1. elementary step Ta(NH3)I4* → Ta(NH2)I4* + H* on the N-terminated (10-11) surface of ε-phase TaN: RPBE//rev-vdW-DF2 (remark: only an estimate, as no saddle converged; further bonds break past the saddle) activation energy (Ea) relative to the adsorbed reactant state 0.88 eV
2. loss of one I atom from adsorbed SiIOCH3 to the surface, forming SiOCH3* and I*, on Si-terminated NbSi2(10-12): optB88-vdW//rev-vdW-DF2 (remark: the same calculation in rev-vdW-DF2 missed its lab check; the surface itself rearranges) activation energy (Ea) relative to the adsorbed reactant state 0.18 eV
3. MoO(NH)(OH)* decomposition to MoO(OH)N* + H* over Mo/N-terminated β-Mo2N(001): r2SCAN+rVV10//rev-vdW-DF2 (remark: the same calculation in rev-vdW-DF2 missed its lab check) activation energy (Ea) relative to the adsorbed reactant state 0.94 eV
4. reaction Ti(N(CH3)2)(Cp)* → Ti(Cp)* + N(CH3)2* on Si-terminated TiSi(210) (axes b < c < a): optB88-vdW//rev-vdW-DF2 (remark: the same calculation in rev-vdW-DF2 missed its lab check) activation energy (Ea) relative to the adsorbed reactant state 1.06 eV
5. reaction Rh(acac)(CO)2* → Rh(CH3C(O)CHC(CH2)O)(CO)2* + H* on Rh(111) precovered with 10.2 Si per nm², 1.57 nm² cell, acac: acetylacetonate: rev-vdW-DF2 (remark: this method missed its lab check on clean surfaces' barriers) activation energy (Ea) relative to the adsorbed reactant state 1.05 eV, transition-state energy relative to the gas-phase reactant -1.94 eV
6. *CH2N → *HCN + *H on t-MoSi2(112) (tetragonal phase, Si-terminated): optB88-vdW//rev-vdW-DF2 (remark: the same calculation in rev-vdW-DF2 missed its lab check; the barrier may be too low, as DFT didn't follow the whole path) activation energy (Ea) relative to the adsorbed reactant state 1.32 eV
7. BH* + * → B* + H* on Ru(0001), with * a surface site: RPBE//rev-vdW-DF2 activation energy (Ea) relative to the adsorbed reactant state 0.38 eV
8. reaction Ta(Cp)* → Ta(cyclo[CCHCHCHCH])* + H* on Si-terminated TaSi2(10-12): optB88-vdW//rev-vdW-DF2 (remark: the same calculation in rev-vdW-DF2 missed its lab check) activation energy (Ea) relative to the adsorbed reactant state 1.82 eV
9. the reaction N(CH3)2* → CH3NCH2* + H* on Al-terminated RuAl(100): RPBE//rev-vdW-DF2 activation energy (Ea) relative to the adsorbed reactant state 1.16 eV
10. the reaction Al(CH3)3Cl* → Al(CH3)2Cl* + CH3* on Mo(111): optB88-vdW//rev-vdW-DF2 (remark: the same calculation in rev-vdW-DF2 missed its lab check) activation energy (Ea) relative to the adsorbed reactant state 0.01 eV
11. elementary step cyclo[CH2CH2CH2CH2CH2CH2]* → cyclo[CH2CH2CH2CH2CH2CH]* + H* on the W(110) surface: rev-vdW-DF2 (remark: this method missed its lab check) activation energy (Ea) relative to the adsorbed reactant state 0.66 eV, transition-state energy relative to the gas-phase reactant 0.02 eV
12. cleavage of adsorbed SiCl2N(CH3)2 into adsorbed SiClN(CH3)2 and one Cl adatom on the Si-terminated (021) face of TiSi2 in the C49 structure (lattice constants ordered a < c < b): RPBE//rev-vdW-DF2 (remark: the barrier may be too low, as DFT didn't follow the whole path) activation energy (Ea) relative to the adsorbed reactant state 0.44 eV
13. surface reaction AlH(CH3)Cl_ads → AlH(CH3)_ads + Cl_ads on CoAl(110), Al/Co termination: optB88-vdW//rev-vdW-DF2 (remark: the same calculation in rev-vdW-DF2 missed its lab check) activation energy (Ea) relative to the adsorbed reactant state 0.08 eV, transition-state energy relative to the gas-phase reactant -2.57 eV
14. bond scission step SiHN(C(CH3)(NCH3))(CH3)* → SiN(C(CH3)(NCH3))(CH3)* + H* on the Si termination of NiSi2(111): rev-vdW-DF2 (remark: this method missed its lab check) activation energy (Ea) relative to the adsorbed reactant state 0.45 eV
15. CH2NC* → CH2* + CN* on Al/Rh-terminated RhAl(110): r2SCAN+rVV10//rev-vdW-DF2 (remark: the same calculation in rev-vdW-DF2 missed its lab check) activation energy (Ea) relative to the adsorbed reactant state 0.68 eV
16. O loss from CH3C(O)2CHC(CH3)O* to give acac* + O* on Ni(111), acac: acetylacetonate: rev-vdW-DF2 (remark: this method missed its lab check) activation energy (Ea) relative to the adsorbed reactant state 0.07 eV